{"compound": "KTlBr4", "space_group": "Pnna", "method": "r2SCAN's bands fitted to HSE06's (with spin-orbit coupling)", "band gap of the bands used, in HSE06 with spin-orbit coupling [eV]": 2.78}